Calculated properties

We ran DFT-r2SCAN on a Lu-on-Mg substitution (4-fold site) in Mg3BN3 in P4/mmm (site fraction 1/12) and found that its energy of substitution is -0.9 eV. When ZnSe in Fm-3m is calculated with optB88-vdW, the DOS near EF (about ±0.4 eV) is 0.401 states/eV per atom. We ran DFT-PBEsol on La3Pt2In3 in P-62m and found that its unit-cell edge length a is 7.774 Å and its c-axis lattice parameter is 3.895 Å. When a (010)-oriented surface of FePd2Ni6 in C2/m (film 5.3 angstroms in thickness) is calculated with HSE03, the DOS near EF (about ±0.2 eV) is 0.293 states/eV per atom, the spin polarization P close to the Fermi level is -10.38 % and the largest local magnetic moment (spin contribution) is 3.466 μ_B. We ran rev-vdW-DF2 on GeBi2Te4 in R-3m and found that its theoretical maximum gap around the Fermi energy is 0.584 eV and its theoretical gap between the highest occupied and lowest unoccupied levels is 0.584 eV. Experimentally, it has a band gap of 0.2 eV (0 K). We ran DFT-r2SCAN on a (11-20)-oriented surface of dhcp FeH (film 3.9 angstroms in thickness) and found that its specific surface energy is 1.8 J/m². We ran DFT-r2SCAN on In2AlGaNAs3 in Aem2 and found that its average Ga nearest-neighbor distance is 2.007 Å. We ran DFT-r2SCAN on a Na-on-vanadium substitution in orthorhombic CaVO3 in Pnma (site fraction 1/8) (remark: doubtful) and found that its energy of substitution is 2.8 eV. When W6PdIr in Pm-3 is calculated with PET-OMat-S (machine-learned potential), the arithmetic mean of the Voigt and Reuss shear moduli is 85.74 GPa, the Young's modulus (Voigt–Reuss–Hill average) is 233.2 GPa, the highest Γ-point phonon frequency of the simulation cell is 241.9 cm^-1, the alloy formation enthalpy from the Pm-3n parent compounds W3Ir and W3Pd is 4.395 meV/atom, the VRH Poisson's ratio is 0.360 and the longitudinal sound velocity vl (polycrystalline) is 4.621 km s⁻¹. We ran DFT-HSE06 on a (100)-oriented surface of BaCuGe3 in I4mm (film 9.0 angstroms in thickness) (remark: doubtful: it includes the strain energy of another functional's geometry) and found that its specific surface energy is 0.6 J/m². When a (11-20)-oriented surface of ilmenite-type NiTiO3 (film 7.5 angstroms in thickness) is calculated with PBEsol+DMFT (remark: not the ground state), the highest long-lived on-site d-electron moment in the paramagnetic (PM) phase is 1.873 μ_B and the largest instantaneous d-shell magnetic moment is 1.913 μ_B. When a neutral O vacancy in Ba3SbO6 in R-3 (30-atom cell, from the pure elements) is calculated with MACE-MPA-0 (machine-learned potential), the defect formation enthalpy ΔHf is -0.4 eV. We ran DFT-PBEsol on a (010)-oriented surface of SrHOBr in C2/m (film 4.2 angstroms in thickness) and found that its theoretical lowest direct bandgap is 4.404 eV. When the (100) surface of HfZrZn4 in Immm (8.5 Å film) is calculated with HISS, the DOS near EF (about ±0.2 eV) is 0.678 states/eV per atom. When InAlS2 in Pnma is calculated with r2SCAN+rVV10, the unit-cell edge length a is 7.885 Å, the unit-cell parameter b is 3.705 Å and the c-axis lattice parameter is 13.01 Å. When a (11-20)-oriented surface of YCuSi in P-6m2 (film 12.2 angstroms in thickness) is calculated with DFT-PBEsol, the DOS near EF (about ±0.2 eV) is 0.603 states/eV per atom. We ran DFT-PBEsol on Pb substituting for Ag (4-fold site) in Ba2PdAg3Sb4 in P-4m2 (1 in 12) and found that its energy of substitution is 0.9 eV. We ran DFT-r2SCAN on a C-on-B substitution (next to 4 As) in B4PAs2Sb in R3m (site fraction 1/16) and found that its energy of substitution is 2.9 eV. We ran DFT-PBEsol on V4AuSiC2 in P-6m2 and found that its bulk modulus B is 216 GPa. We ran DFT-r2SCAN on MoNi8 in I4/mmm (remark: doubtful: it includes the strain energy of another functional's geometry) and found that its formation enthalpy is 0.0 eV/atom. We ran DFT-r2SCAN on a (110)-oriented surface of TiNi3Zn2 in P4/mmm (film 7.7 angstroms in thickness) and found that its DOS near EF (about ±0.2 eV) is 0.646 states/eV per atom. When Pb substituting for Sn in NbMoSn4 in I4/mcm (1 in 16) is calculated with optB88-vdW, the DOS near EF (about ±0.4 eV) is 0.612 states/eV per atom. When Ca2IrNi4Sb3 in C222 is calculated with DFT-r2SCAN, the unit-cell edge length a is 5.929 Å, the unit-cell parameter b is 5.935 Å and the c-axis lattice parameter is 10.46 Å. We ran DFT-HSE06 on Cu2AlBS4 in C2 and found that its V/N is 16 Å³/atom. When a neutral B vacancy in Zr3InB in Pm-3m (35-site supercell, all Δμ = 0 relative to the elemental phases) is calculated with DFT (LDA) (remark: doubtful: it includes the strain energy of another functional's geometry), the defect formation enthalpy ΔHf is 1.9 eV. When RbLiSnBr5Cl in P1 is calculated with DFT-PBEsol, the theoretical bandgap is 2.0 eV. When Hf5TiZr2O2 in I4/mmm is calculated with TM, the DOS near EF (about ±0.4 eV) is 0.792 states/eV per atom. We ran SevenNet-0 (machine-learned potential) on an Ag-on-Hg substitution (site 2 of 2) in Hg2GeTe4 in I-4 (site fraction 1/10) and found that its energy of substitution is 0.2 eV. When a (010)-oriented surface of LaY5Bi6 in C2/m (film 20.0 angstroms in thickness) is calculated with r2SCAN+SOC, the DOS near EF (about ±0.2 eV) is 0.232 states/eV per atom. When SrMg9Y2 in R-3m is calculated with DFT-HSE06, the DOS near EF (about ±0.4 eV) is 0.649 states/eV per atom. When an As-on-Se substitution in a sheet of Sn3S4Se2 (As doping level: 25%) is calculated with DFT-HSE06 (remark: doubtful), the theoretical maximum gap around the Fermi energy is 0.925 eV. When a P-on-Zn substitution in stannite Cu2ZnGeSe4 (site fraction 1/4) is calculated with DFT-PBEsol, the theoretical gap between the highest occupied and lowest unoccupied levels is 0.000 eV.